Simulation summary

Formula & Symmetry & System & Functional & Remark & Mean atomic volume [A^3/atom] \\
\hline
Zn3Pt6CoNi2 & C2/m & - & r²SCAN & - & 13.7 \\
Hf2SnSe6 & P-3m1, No. 164 & - & rVV10 & - & 26.3 \\
Ba3IrO6 & C2/m, No. 12 & - & GGA-PBEsol & not the ground state & 16.4 \\
ordered Hf0.5Zr1.5P & I4mm, No. 107 & - & r²SCAN & - & 18.3 \\
ordered InAs0.5P0.25Sb0.25 & I-4, No. 82 & - & GGA-PBEsol & - & 28.9 \\
Pd5Cd & P2/m, No. 10 & - & HSEsol & - & 15.0 \\
ordered Mg0.25Cd0.25Zn0.5S & I-42m, No. 121 & under uniaxial strain of +0.75% in the [110] direction & GGA-PBEsol & - & 21.4 \\
Sr2CdO2Br2 & C2/m, No. 12 & - & WC & - & 22.7 \\